SiHMe3 adsorbed on fluorinated monoclinic HfO2(-111), with 18.3 F per nm² (coverage 0.76 per nm², intact) was studied in HSE06-D3//r2SCAN+rVV10 (remark: not checked against measurements; the surface is metastable, as it has a lower form; a bond of the surface opens), where its adsorption energy, negative when adsorption is favourable equals -0.98 eV.

Within ωB97M-V//r2SCAN+rVV10, pyrrole adsorbed on hydroxylated anatase TiO2(001), with 4.7 terminal OH per nm² (undissociated, 0.78 molecules/nm²) (remark: not checked against measurements; the real surface's reconstruction is left out) is found to have an adsorption energy, negative when adsorption is favourable of -0.72 eV.

Ru(tmm)(CO)3 adsorbed on Ru(0001) precovered with 7.5 NH per nm² (1.59 nm² cell, tmm: trimethylenemethane) was studied in r2SCAN+rVV10//rev-vdW-DF2 (remark: the same calculation in rev-vdW-DF2 missed its lab check on clean surfaces), where its surface binding energy of the adsorbate, Eb (negative if bound) equals -3.32 eV.

hydroxylated α-Al₂O₃(0001) (15.3 bridging OH per nm²) with adsorbed InBr₃ (undissociated, 0.73 molecules/nm²) was studied in RPBE-D3//r2SCAN+rVV10 (remark: not checked against measurements; counts from the monomer, though the vapour can be largely dimers), where its adsorption energy, negative when adsorption is favourable equals -2.01 eV.

BuNH2 adsorbed on Si(100)-(2×1), with one H on each dimer atom (coverage 0.85 per nm², intact) was studied in ωB97M-V//r2SCAN+rVV10 (remark: not checked against measurements), where its adsorption energy, negative when adsorption is favourable equals -0.47 eV.

SiF₄ on Si-CH₃-terminated α-cristobalite SiO₂(101) (4.9 Si-CH₃ per nm²) (undissociated, 0.61 molecules/nm²) was studied in HSE06-D3//r2SCAN+rVV10 (remark: not checked against measurements), where its adsorption energy, negative when adsorption is favourable equals -0.24 eV.

Al(iPr-amd)Cl2 adsorbed on Al/Ni-terminated NiAl(110) (iPr-amd: N,N'-diisopropylacetamidinate) was studied in optB88-vdW//rev-vdW-DF2 (remark: the same calculation in rev-vdW-DF2 missed its lab check), where its surface binding energy of the adsorbate, Eb (negative if bound) equals -1.33 eV and its E_form (ref. Al(s), CH₄(g), NH₃(g), HCl(g), H₂(g)) equals 1.31 eV.

adsorbed SiF₂ on the hydroxylated (-111) surface of monoclinic ZrO₂, with 4.5 bridging OH groups per nm² (undissociated, 0.75 molecules/nm²) was studied in HSE06-D3//r2SCAN+rVV10 (remark: not checked against measurements; a bond of the surface opens), where its adsorption energy, negative when adsorption is favourable equals -2.41 eV.

Within RPA@PBEsol//r2SCAN+rVV10, Al(CH3)3 adsorbed on the bare Cu(111) surface (undissociated, 1.14 molecules/nm²) (remark: not checked against measurements; the RPA's k-mesh may be too coarse; counts from the monomer, though the vapour can be largely dimers) is found to have an adsorption energy, negative when adsorption is favourable of -0.50 eV.

Within ωB97M-V//r2SCAN+rVV10, NH3 adsorbed on AlN(0001), with three F for every four top Al atoms (coverage 1.00 per nm², intact) (remark: not checked against measurements; the slab has an unscreened polarization field; a bond of the surface opens) is found to have an adsorption energy, negative when adsorption is favourable of -2.65 eV.

Within rev-vdW-DF2//r2SCAN+rVV10, W(NtBu)2(NMe2)2 adsorbed on β-Si3N4(0001) with 6.0 OH and 6.0 NH per nm² (coverage 0.67 per nm², intact) (remark: not checked against measurements; the surface is metastable, as it has a lower form) is found to have an adsorption energy, negative when adsorption is favourable of -0.88 eV.

Si(nPr)(OMe)3 adsorbed on bare TiN(100) (coverage 0.56 per nm², intact) was studied in r2SCAN+rVV10 (remark: this method missed its lab check), where its adsorption energy, negative when adsorption is favourable equals -2.28 eV.

MoO2F adsorbed on Mo(110) was studied in optB88-vdW//rev-vdW-DF2 (remark: the same calculation in rev-vdW-DF2 missed its lab check), where its surface binding energy of the adsorbate, Eb (negative if bound) equals -5.28 eV and its formation energy ΔEf with respect to solid molybdenum and gaseous HF, H₂O and H₂ equals -3.75 eV.